Calculated properties

Within LAK, oxygen vacancy in TiN(001)/a-HfO2/TiN(001) stack (+5.2 O/nm²) (amorphous HfO2 region, 9.7 Å away from the last atomic plane of the electrode at interface 1, bonded to 4×Hf, 8.6×10¹³ cm⁻²) (remark: one site in one model; only metastable here; includes a wider rearrangement of the stack; a lone defect's would differ; not checked against measurements) is found to have an E_f at the electrode's EF (O2 molecule reference) of 3.47 eV, a ΔE for O scavenging from this site into an inner N site of the electrode, displaced N towards or into the interface (negative if favourable) of 4.10 eV and a ΔE for O transfer from this site to the nearest interface (negative = exothermic) of 1.67 eV.